DFT results

SnGe2 (Pnnm) by DFT (r2SCAN) => atomic volume 23 Å^3/atom
lithium vanadium niobium oxide Li₂VNbO₆ (R3̄) by DFT (PBE) => lowest Γ-point phonon frequency excluding acoustic modes (imaginary reported as negative) -353.0 1/cm
GeSn₃O₄, atomically thin sheet by DFT (PBEsol) => formation enthalpy -1.2 eV/atom
intermetallic RuNi (P3m1) by DFT (PBE) => net magnetic moment μ 0.1 μB per atom
silica (I4/mmm), [100] axis strained uniaxially by -1% by Vashishta (force field) => strain energy 0.273 meV per atom, σ (uniaxial, tension positive) -0.502 GPa
Si₃C₂Ge (P3m1) by PET-MAD-S 1.6 (machine-learned potential) => atomic volume 13 Å^3/atom
yttrium scandium indium nitride YSc₂In₂N₅ (R3m), -3% (0001) biaxial strain by DFT (PBE) => atomic volume 12 Å^3/atom
lithium nickel tin fluoride LiNi₂SnF₉ (Cccm) by DFT (r2SCAN) => net magnetic moment μ 0.0 μB per atom
Mg₂PCl (R3m) by vdW-DF-cx => bulk modulus K 30 GPa
intermetallic AgCu₂Al (F4̄3m), at 6 GPa by DFT (r2SCAN) => D(E) averaged from about 0.2 eV below to about 0.2 eV above EF 0.251 states/eV per atom, average band velocity magnitude at EF 13.05 10⁵ m/s
tungsten molybdenum selenide W₃MoSe₈ (P6̄m2), -2% (0001) biaxial strain by MACE-MPA-0+D3(BJ) (machine-learned potential) => atomic volume 20 Å^3/atom
HZO (Pc), -2.4% (001) biaxial strain by CHGNet 0.3.0 (machine-learned potential) => atomic volume 11 Å^3/atom